Simulation summary

| formula | system | method | remark | average tail tilt angle from the surface normal [degrees] |
|---|---|---|---|---|
| bare (-111)-oriented monoclinic ZrO2 surface | ordered monolayer of the sulfonic acid C4H10O3S (R-SO3H → RSO3* + H*, R = butyl, H* on a surface anion), grafting density 4.51 molecules/nm², 2 per simulation cell | rev-vdW-DF2 | this kind of calculation missed its lab check; such tilts were far too large | 19 |
| bare MgO(100) | ordered monolayer of the alcohol C4H10O (R-OH → RO* + H*, R = butyl, H* on a surface anion), 4.55 molecules per nm², 2 per cell | rev-vdW-DF2 | this kind of calculation missed its lab check; such tilts were far too large; protons moved, so the layer isn't quite the equation's product | 40.5 |
| uncovered β-Ga2O3 (010) surface | ordered monolayer of the sulfonic acid C6H6O3S (R-SO3H → RSO3* + H*, R = phenyl, H* on a surface anion), grafting density 4.37 molecules/nm², 3 per simulation cell | rev-vdW-DF2 | this kind of calculation missed its lab check; such tilts were far too large | 38.3 |
| pristine Cu(100) | ordered monolayer of the phosphonic acid C11H26NO3P (R-PO(OH)2 → RPO3H* + ½ H2, R = 11-aminoundecyl), grafting density 5.26 molecules/nm², 2 per simulation cell | rev-vdW-DF2 | this kind of calculation missed its lab check; such tilts were far too large; a proton has passed between the heads, so the equation gives their average form | 24 |
| pristine Re(0001) | ordered monolayer of the amine C18H39N (R-NH2 → RNH2*, R = octadecyl), grafting density 4.36 molecules/nm², 2 per simulation cell | rev-vdW-DF2 | this kind of calculation missed its lab check; such tilts were far too large | 40 |
| 4H-SiC(0001), with one OH on each top Si atom | ordered monolayer of the aminosilane C10H17NSi (O-H* + R-SiMe2(NMe2) → O-SiMe2R* + HNMe2, R = phenyl), grafting density 3.05 molecules/nm², 2 per simulation cell | rev-vdW-DF2 | this kind of calculation missed its lab check; on the hexagonally stacked one of this polytype's two terraces; such tilts were far too large | 31 |
| bare tetragonal SrTiO3(001), TiO2-ended | ordered monolayer of the alcohol C10H5F17O (R-OH → RO* + H*, R = 1H,1H,2H,2H-perfluorodecyl, H* on a surface anion), 2.2 molecules per nm², 2 per cell | rev-vdW-DF2 | this kind of calculation missed its lab check; such tilts were far too large | 53 |
| bare Ir(111) | ordered monolayer of the thiol C12H10S (R-SH → RS* + ½ H2, R = biphenyl-4-yl), 4.49 molecules per nm², 2 per cell | rev-vdW-DF2 | this kind of calculation missed its lab check; such tilts were far too large | 29 |
| pristine NiAl(110) | ordered monolayer of the phosphonic acid C10H6F17O3P (R-PO(OH)2 → RPO3H* + ½ H2, R = 1H,1H,2H,2H-perfluorodecyl), grafting density 2.47 molecules/nm², 2 per simulation cell | rev-vdW-DF2 | this kind of calculation missed its lab check; such tilts were far too large | 51 |